crystal & symmetry & system & theory & remark & result & measured \\
\hline
triclinic C16H24Cl2N2O4 & P-1 & - & HSE06+D3 & - & computed band-gap energy 2.59 eV & - \\
W4S3Se5 & Pm & +0.8% biaxial strain in the (001) plane & PET-MAD-S 1.6+D3(BJ) (machine-learned potential) & - & energy relative to the unstrained structure 2.071 meV/atom; average of the two in-plane principal stresses (tension taken as positive) 2.084 GPa & - \\
Ta2Pd2AlIn & P-4m2 & - & DFT (PBEsol) & - & minimum optical phonon frequency ω_min at the Γ point (imaginary modes negative) 107.6 cm-1 & - \\
hexagonal TeZn & P6422 & at 2 GPa & GLLB-SC & - & harmonic mean of the directional hole effective masses 0.154 m_e & TeZn (zincblende, F-43m) at ambient pressure: hole mass 0.65 m_e \\
orthorhombic In3PbRu2 & Pmna & - & DFT (PBEsol) & - & longitudinal sound velocity vl (polycrystalline) 4.263 km/s; transverse elastic wave velocity in the polycrystal 2.339 km/s; Debye temperature from elastic wave velocities 279.9 K & - \\
tetragonal Cr2Rh3 & I4/mmm & - & PET-OMat-S (machine-learned potential) & - & volume 13.8 A^3/atom & - \\
trigonal AuNi3Sn2 & P3m1 & - & r2SCAN meta-GGA & - & computed band-gap energy 0.00 eV & - \\
monoclinic CdHg3P8Si2Sn2 & C2 & - & TM & doubtful: it includes the strain energy of another functional's geometry & heat of formation 0.04 eV/atom & - \\
rhombohedral As2SSe2 & R-3m & at 8 GPa & HSE06+D3(BJ) & - & computed smallest valence-to-conduction band gap at the same k-point 0.196 eV & - \\
α-O4SnW & - & +3.6% shear strain between [010] and [001] & PBE0 & - & computed band-gap energy 2.83 eV & unstrained O4SnW (α, Pnna): band gap 1.7 eV (approximate) \\
YSc2InN & P4/mmm & - & HSE06 hybrid DFT & doubtful: it includes the strain energy of another functional's geometry & heat of formation -1.19 eV/atom & - \\
tetragonal Bi2PdU & P4/nmm & - & mBEEF & doubtful: it includes the strain energy of another functional's geometry & heat of formation -0.17 eV/atom & - \\
Hg2Cd4S3Se3 & P3m1 & -0.8% biaxial strain in the (0001) plane & PET-MAD-S 1.6 (machine-learned potential) & - & energy relative to the unstrained structure 0.929 meV/atom; average of the two in-plane principal stresses (tension taken as positive) -0.680 GPa & - \\
TiTaNbCo & F-43m & - & MACE-MPA-0 (machine-learned potential) & - & volume 15.6 A^3/atom & - \\
tetragonal Ag8Ni & I4/mmm & +2.25% shear strain between [001] and [100] & DFT (PBEsol) & - & energy relative to the unstrained structure 1.625 meV/atom; stress in shear 1.399 GPa & - \\
monoclinic Mo3Ti2 & C2/m & - & rev-vdW-DF2 & - & mean density of states in a window of roughly ±0.2 eV centred on EF 1.052 states/eV per atom & - \\